DFT results

Calculations on cubic germanium telluride (space group No. 225) with PBEsol yield a lattice parameter a of 5.902 Å, a theoretical density of 6.469 g/cm^3 and an average nearest-neighbor distance of 2.951 Å. In experiments on GeTe (Fm-3m), a = 6.01 Å (rocksalt) and the density is 6.16 g/cm³ (cubic, 298 K).